DFT results

compound & space group & theory & result \\
\hline
kononovite (NaMg(SO$_{4}$)F) & - & r²SCAN & effective mass of electrons at an angle of 23° to the crystallographic c axis 0.51 m_e; effective electron mass in the b direction 0.51 m_e; electron mass in a direction 23° away from the perpendicular to the b–c plane 0.55 m_e \\
BaSn & Cmcm & r²SCAN & ε$_{1}$ at 633 nm 8.9; ε″(633 nm) 16 \\
C$_{9}$H$_{5}$NO$_{3}$ & Pbcn & r2SCAN+rVV10 & effective electron mass in the b direction 2.3 m_e; m$_{e}$* along c 3.6 m_e; electron effective mass along a 7.5 m_e \\
CsZnAlF$_{6}$ & Imma & r²SCAN & effective electron mass in the b direction 0.50 m_e; m$_{e}$* along c 0.53 m_e; electron effective mass along a 0.53 m_e \\